Simulation summary

## rhodium monoboride (RhB) (space group No. 194), (101̄0) facet, 5.8 Å slab
LDA results
workfunction: 4.77 eV